zincblende SiGe (F-43m, No. 216) / PBEsol / ρ 3.936 g/cc / mean nearest-neighbour (NN) spacing 2.399 Å / avg. distance from Ge to its 4 NNs 2.399 Å / avg. distance from Si to its 4 NNs 2.399 Å
IrCo2NiSi4 (Pm, No. 6), Fe_Co (site 1 of 2), 1-in-8 replacement / PBEsol / density of states N(E) averaged over approximately E_F ± 0.4 eV 0.416 states/eV per atom
ScInGeSiO7 (P1, No. 1) / revPBE / effective mass of electrons 0.45 mₑ
HfSnS4 (Imma, No. 74) / PET-MAD-S 1.6 (machine-learned potential) (remark: without LO-TO splitting) / maximum zone-center phonon frequency (no LO-TO splitting) 334 cm-1